First-principles data

DFT-r2SCAN run on TaNb3Cr8 (P-4m2) finished: atomic volume = 14 Å³ per atom